Q: What does DD-r2SCANH give for Sr3OSe2 in P-3m1 (on the lattice of Sr3OS2)?
A: The calculated direct band gap is 4.032 eV.

Task: estimate the OFR2 result for CdZn3SeS2Te in Cm, No. 8.
Answer: heat of formation -0.65 eV per atom

Task: estimate the MACE-MPA-0 (machine-learned potential) result for Nb3HfCN3 in P4mm, No. 99.
Answer: c44 60.31 GPa, Poisson's ratio (Voigt–Reuss–Hill average) 0.344, isotropic aggregate VP 6.885 km s⁻¹, transverse acoustic velocity vT in polycrystalline form 3.357 km s⁻¹ and elastic Debye temperature θD 500.4 K

Task: estimate the rVV10 result for GaAlTeS in P3m1, No. 156.
Answer: average volume per atom 26.8 Å³/atom

Q: What does r²SCAN give for Pb2MgCrO6 in I4/m, No. 87 (remark: without LO-TO splitting)?
A: The highest phonon wavenumber at q = 0 (without LO–TO splitting) is 736 1/cm.

Q: What does r²SCAN give for Be3ZnSe4 in Amm2, No. 38?
A: The calculated energy gap is 2.90 eV.

Q: What does HSE06 give for In5AlSb6 in P3m1, No. 156?
A: The calculated energy gap is 0.56 eV.

Q: What does r²SCAN give for BaGeF in R-3m, No. 166?
A: The density of states within about 0.2 eV of the Fermi energy is 0.085 states/eV per atom.

Q: What does PET-OMat-S (machine-learned potential) give for Ca2Mn4PbGe3 in Amm2, No. 38 (at the lattice parameters of Ba2Mn4PbGe3) (remark: doubtful: it relaxed to a cell whose proportions differ from the given one's by over 8%; without LO-TO splitting)?
A: The highest phonon wavenumber at q = 0 (without LO–TO splitting) is 213 1/cm.

Q: What does mBJ give for NaCuC2 in P4/mmm, No. 123?
A: The average electron effective mass is 0.43 m₀.

Task: estimate the r²SCAN result for ordered Zn0.5Cd0.5P2 in Pc, No. 7 ([010], [001] shear strain component = +4.5%).
Answer: calculated energy gap 1.56 eV

Q: What does GGA-PBEsol give for PdNO2Br6 in Cmmm, No. 65 (under an applied pressure of 1.5 GPa)?
A: The density of states within about 0.2 eV of the Fermi energy is 0.784 states/eV per atom.